DFT results

Within r2SCAN, Fe2Ge (P-3m1) is found to have a real part of the dielectric function at 633 nm of -1.1 and an imaginary permittivity ε″ at 633 nm of 21.
Mn2Ti3V(PO4)6 (P1) was studied in r2SCAN+U, where its distance to the convex hull equals 0.0 meV atom⁻¹ and its crystallographic density Dx equals 3.25 g/cm^3.